orthorhombic Al₂GaInP₃As in Ima2, orthorhombic by PBEsol (remark: doubtful: it includes the strain energy of another functional's geometry) => excess enthalpy over a mechanical mixture of Amm2 Ga₂Al₂P₃As and Amm2 In₂Al₂P₃As 6.840 meV per atom